r2SCAN+U+rVV10 shifted to the HSE06 gap gives NH4Fe3(SO4)2(OH)6 [No. 5] a refractive index at long wavelengths of 1.77, an electronic permittivity of 3.12, a refractive index at 589 nm of 1.81, a birefringence at long wavelengths of 0.054, a birefringence at 589 nm of 0.069 and a Abbe number of 22. In experiments on NH4Fe3(SO4)2(OH)6 (ammoniojarosite, R-3m), the refractive index is 1.8 (at 589 nm).

r2SCAN+rVV10 shifted to the HSE06 gap predicts that (PCl4)(ICl2) [P-421m] has a refractive index at long wavelengths of 1.90, an electronic permittivity of 3.61, a refractive index at 589 nm of 1.97, a birefringence at long wavelengths of 0.107, a birefringence at 589 nm of 0.120 and a Abbe number of 16.

r2SCAN+rVV10 shifted to the HSE06 gap predicts that Y(OH)2I [No. 11] has a refractive index at long wavelengths of 2.04, an electronic permittivity of 4.15, a refractive index at 589 nm of 2.09, a birefringence at long wavelengths of 0.115, a birefringence at 589 nm of 0.123 and a Abbe number of 25.

r2SCAN+U shifted to the HSE06 gap predicts that CeVSbO6 [No. 163] has a refractive index at long wavelengths of 2.50, an electronic permittivity of 6.24, a refractive index at 589 nm of 2.32, a birefringence at long wavelengths of 0.093, a birefringence at 589 nm of 0.053 and an onset of direct absorption at 1 per μm of 1.45 eV.

r2SCAN shifted to the HSE06 gap gives Sr3MgV2O9 [No. 164] a refractive index at long wavelengths of 2.34, an electronic permittivity of 5.46, a refractive index at 589 nm of 2.51, a birefringence at long wavelengths of 0.077, a birefringence at 589 nm of 0.118 and an onset of direct absorption at 1 per μm of 2.87 eV.

r2SCAN+rVV10 shifted to the HSE06 gap gives Rb2K2ZnSb2 [No. 166] a refractive index at long wavelengths of 2.33, an electronic permittivity of 5.42, a refractive index at 589 nm of 2.96, a birefringence at long wavelengths of 0.568, a birefringence at 589 nm of 1.023 and an onset of direct absorption at 1 per μm of 2.09 eV.

r2SCAN+rVV10 shifted to the HSE06 gap predicts that B17H17S2 [P-1] has a refractive index at long wavelengths of 1.94, an electronic permittivity of 3.77, a refractive index at 589 nm of 2.00, a birefringence at long wavelengths of 0.098, a birefringence at 589 nm of 0.127 and a Abbe number of 24.

r2SCAN shifted to the HSE06 gap predicts that Li2PaRuO6 [No. 148] has a refractive index at long wavelengths of 2.39, an electronic permittivity of 5.69, a refractive index at 589 nm of 2.58, a birefringence at long wavelengths of 0.093, a birefringence at 589 nm of 0.102 and an onset of direct absorption at 1 per μm of 2.70 eV.

r2SCAN shifted to the HSE06 gap+SOC gives FrPbBi [Imm2] a refractive index at long wavelengths of 3.75, an electronic permittivity of 14.0, a refractive index at 589 nm of 3.38, a birefringence at long wavelengths of 0.228, a birefringence at 589 nm of 0.136 and an onset of direct absorption at 1 per μm of 0.95 eV.

r2SCAN+rVV10 shifted to the HSE06 gap predicts that Pb4SeBr6 [No. 44] has a refractive index at long wavelengths of 2.49, an electronic permittivity of 6.22, a refractive index at 589 nm of 2.68, a birefringence at long wavelengths of 0.067, a birefringence at 589 nm of 0.066 and an onset of direct absorption at 1 per μm of 2.82 eV.

r2SCAN+U shifted to the HSE06 gap gives MgNiAs2O7 [No. 14] a refractive index at long wavelengths of 1.76, an electronic permittivity of 3.11, a refractive index at 589 nm of 1.79, a birefringence at long wavelengths of 0.056, a birefringence at 589 nm of 0.059 and a Abbe number of 44.

r2SCAN+rVV10 shifted to the HSE06 gap predicts that C15H12N6OPbS2 [No. 2] has a refractive index at long wavelengths of 1.91, an electronic permittivity of 3.63, a refractive index at 589 nm of 1.98, a birefringence at long wavelengths of 0.270, a birefringence at 589 nm of 0.321 and a Abbe number of 15.